Simulation summary

Crystal & Symmetry & System & Method & Remark & E$_{vac}$ − E$_{VBM}$ [eV] \\
\hline
CdPbS$_2$ (10$\bar{1}$0) surface & #166 & 3.5 Å thick layer & SCAN & - & 4.46 \\
In5PAs4 & R3m & (11-20) surface, 4.3 Å film & WC & - & 5.17 \\
SSeW & #6 & 2D form, layer count 4 & PBE & doubtful & 4.28 \\
AlGa$_2$Li$_3$S$_6$ & #5 & 2D form, layer count 3 & PBE+D3 & - & 6.72 \\